DFT results

Task: estimate the PBE result for GeSc₂SeTe₃ (space group Imm2).
Answer: longest Se–neighbour distance in the first coordination sphere 2.908 Å

Q: What does r2SCAN give for Si3GeN4SeO (space group P1)?
A: The longest Se–neighbour distance in the first coordination sphere is 2.277 Å.

Task: estimate the rVV10 result for PbSeO3 (space group P21/m) (-1.6% biaxial strain in the (001) plane).
Answer: longest Se–neighbour distance in the first coordination sphere 1.749 Å and strain along the (001) plane normal 1.207 %

Task: estimate the LDA result for Mg₃Cd₄HgSe₈ (space group Pm) (-1% biaxial strain in the (010) plane).
Answer: longest Se–neighbour distance in the first coordination sphere 2.620 Å and strain along the (010) plane normal 1.169 %